Computed values

Formula  Case  Theory  Remark  ¹⁷O C_Q [MHz]
InGaZnO4 (amorphous, low density, 4.75 g/cm³)  O atom (bonded to 2 In and 1 Zn at 1.95 to 2.06 Å), pristine, quenched model 3  HSE06 on r²SCAN geometries  such values missed their lab check; a learned potential made the glass  5.63